With r2SCAN, we obtain for Am (space group P63/mmc) a DOS at E_F of 1.02 per eV per atom.
With r2SCAN, we obtain for YSc5Zn4 (space group P4/mmm) a Bader partial charge averaged over Y sites of 0.49 e, a Bader partial charge averaged over Sc sites of 1.14 e and a Bader partial charge averaged over Zn sites of -1.54 e.
Calculations on Ba5Cl6O4Si (space group C2/c) with r2SCAN yield a number of electrons in occupied 3p states per Cl atom of 5.8 and a Cl 3p-band center vs. VBM (occupied states) of -1.70 eV.
With r2SCAN, we obtain for HfZrPt4Zn2 (space group P4/mmm) a resistivity × MFP, worst axis of 81.2 ×10⁻¹⁶ Ω m².